DFT results

| Crystal | Symmetry | System | Functional | Copper atoms accommodated per host formula unit |
|---|---|---|---|---|
| AlTaO4 | Pbcn | element: Cu | the filling of voids (a learned potential's choice of filling) | 1 |